Within PBEsol, chalcopyrite AgAlTe₂ (biaxially strained by -0.8% in the (110) plane) is found to have a strain energy of 0.951 meV per atom and a mean in-plane stress σ∥ (positive = tensile) of -0.637 GPa.
Hg₂Mg₂Se₃Te (space group P4̄m2, tetragonal) ((100) in-plane biaxial strain of +1.6%, no out-of-plane cell relaxation) was studied in r2SCAN, where its strain energy equals 4.719 meV per atom and its mean in-plane stress σ∥ (positive = tensile) equals 1.566 GPa.
Within r2SCAN, GeO₂ (space group Ima2, orthorhombic) (-2% strain applied along the [100] axis) is found to have a strain energy of 1.043 meV per atom and a uniaxial tensile stress (negative in compression) of -0.806 GPa.
SrNbNO₂ (space group I4cm, tetragonal) (-1% strain applied along the [110] axis) was studied in PBEsol, where its strain energy equals 1.050 meV per atom and its uniaxial tensile stress (negative in compression) equals -2.574 GPa.
LiAgGa₂S₄ (space group I4̄2m, tetragonal) ((001) in-plane biaxial strain of +2.4%, no out-of-plane cell relaxation) was studied in SevenNet-l3i5 (machine-learned potential), where its strain energy equals 8.087 meV per atom and its mean in-plane stress σ∥ (positive = tensile) equals 2.442 GPa.
Within r2SCAN, CsCuSe (space group Cmcm, orthorhombic) (-1.2% strain applied along the [100] axis) is found to have a strain energy of 0.285 meV per atom and a uniaxial tensile stress (negative in compression) of -0.206 GPa.
Within rVV10, CdI2-type SiS₂ (biaxially strained by +3% in the (0001) plane) is found to have a strain energy of 21.67 meV per atom and a mean in-plane stress σ∥ (positive = tensile) of 5.868 GPa.
Within HSE06, InGa₄As₂Sb₃ (space group R3m, rhombohedral) (+0.75% strain applied along the [0001] axis) is found to have a strain energy of 0.524 meV per atom and a uniaxial tensile stress (negative in compression) of 0.803 GPa.
tetragonal PdO (space group P4₂/mmc, tetragonal) (uniaxial ε_[001] = +3%, ε⊥ = 0) was studied in LAK, where its strain energy equals 9.586 meV per atom and its uniaxial tensile stress (negative in compression) equals 8.493 GPa.
Within r2SCAN+D3(BJ), RbBa₂TaO₅ (space group Immm, orthorhombic) (biaxially strained by -0.8% in the (010) plane) is found to have a strain energy of 1.504 meV per atom and a mean in-plane stress σ∥ (positive = tensile) of -1.728 GPa.
Within SevenNet-l3i5 (machine-learned potential), Cu₂Co₂PtNi (space group P4/mmm, tetragonal) (biaxially strained by +0.5% in the (001) plane) is found to have a strain energy of 0.271 meV per atom and a mean in-plane stress σ∥ (positive = tensile) of 0.713 GPa.
Al₂PAs (space group P4̄m2, tetragonal) (+1.2% strain applied along the [001] axis) was studied in LDA, where its strain energy equals 0.762 meV per atom and its uniaxial tensile stress (negative in compression) equals 0.986 GPa.